DFT results

Task: estimate the HSE06@PBE result for the (11-20) surface of MgZnSe2 [P3m1] (6.2 Å film).
Answer: EA 3.30 eV

Q: What does PBE0@PBE give for the ordered ZnS0.75Se0.25(010) surface [Cm] (t_film = 9.6 Å)?
A: The EA is 2.84 eV.

Task: estimate the HSE06@PBE result for the BC2N(110) surface [P2221] (t_film = 7.7 Å).
Answer: EA 4.33 eV

Task: estimate the GGA-PBE result for the N-phase NaNbO3(11-20) surface (t_film = 11.0 Å).
Answer: EA 4.04 eV